DFT results

formula  case  theory  remark  result
bare β-Si3N4(10-10)  surface Si atom (bonded to 3 N, and to Ru of the adsorbate; 0.5 Å above the adsorbate-free surface's top heavy atom) beside intact adsorbed RuCp2, coverage 0.76 per nm²  r2SCAN on r2SCAN+rVV10 geometries  -  atoms-in-molecules (AIM) charge on Si in the ground state 2.59 e; Bader charge on Si in the core-hole state, including the charge of the hole 2.31 e
Ru(0001) with 1 ML of H in fcc sites  Si atom (in a molecule with no bond to the surface; bonded to N and 3 C) of intact adsorbed SiMe3(NEt2), 0.99 nm⁻² coverage  r2SCAN on r2SCAN+rVV10 geometries  at best metastable, as a reacted form is lower  atoms-in-molecules (AIM) charge on Si in the ground state 2.87 e